Computed values

As measured, unstrained TiRu (B2, Pm-3m) has a band gap of 0 eV (a metal, no gap). According to PBE, TiRu (#221) (with the lattice vectors of ZrRu) has a calculated band gap of 0.00 eV.

At the PBE+D3(BJ) level, MoVS2Se2 (P-6m2) (+1.5% biaxial strain in the (0001) plane, other dimensions held) shows a density of states within about 0.2 eV of the Fermi level of 0.405 states/eV per atom, a spin polarisation near the Fermi level of -52.95 %, a largest spin moment on one atom of 0.670 μB, an energy relative to the unstrained cell of 5.294 meV/atom and a mean in-plane stress, positive in tension of 3.287 GPa.